Calculated properties

GeSe2 (amorphous), reaction Se-Se + HBr → Se-Br + H-Se of one molecule with one Se-Se bond, at one 2.34 Å bond picked for a low transition state and for a low product, with the attacked Se bonded to 1 Se and 1 Ge, and the leaving Se to 1 Se and 1 Ge at an angle of 101° to the bond | r2SCAN+rVV10 (remark: a learned potential made the glass; other bonds change too; the highest of 2 saddles; counted from a lower form of the glass) | zero-point correction to the transition-state energy (relative to the free gas and the empty glass) -0.01 eV
As2Se3 (amorphous), reaction As-Se + HCl → As-Cl + H-Se of one molecule with one As-Se bond, scission of a representative 2.42 Å bond, with 3 Se around the attacked arsenic and 2 As subtending 100° at the leaving selenium | r2SCAN+rVV10 (remark: a learned potential made the glass; a higher saddle may lie on the way) | zero-point correction to the transition-state energy (relative to the free gas and the empty glass) 0.04 eV